Calculated properties

r2SCAN ΔSCF on r2SCAN+rVV10 geometries predicts that an N atom (bonded to 2 C and Hf, and to Ru of the surface; one of 3 alike) of intact adsorbed Hf(NEtMe)4 on clean Ru(0001) surface (surface concentration Γ = 0.63 nm⁻²) (remark: its lab check passed, but had no case like this) has a core-level N 1s binding energy (from the Fermi level, calibrated to one measured line) of 398.61 eV.